formula; symmetry; case; functional; G₀W₀ mean hole effective mass mh* [mₑ]
BeAl2O4; Pnma; start: r²SCAN, carriers: holes; G₀W₀@r2SCAN, with spin-orbit coupling where it matters, averaged at 300 K, over all directions; 1.60
rhombohedral BiMgCdAlTe2; R3m; -; G₀W₀@r2SCAN, with spin-orbit coupling where it matters, averaged at 300 K, over all directions; 0.16
rhombohedral ScSbO3; R-3; start: r²SCAN, carriers: holes; G₀W₀@r2SCAN, with spin-orbit coupling where it matters, averaged at 300 K, over all directions; 1.53
tetragonal Sr3PbSe2S2; P4/mmm; start: r²SCAN, carriers: holes; G₀W₀@r2SCAN, with spin-orbit coupling where it matters, averaged at 300 K, over all directions; 0.17
cubic scandium tin sulfide (Sc2SnS4); Fd-3m; start: r²SCAN, carriers: holes; G₀W₀@r2SCAN, with spin-orbit coupling where it matters, averaged at 300 K, over all directions; 0.79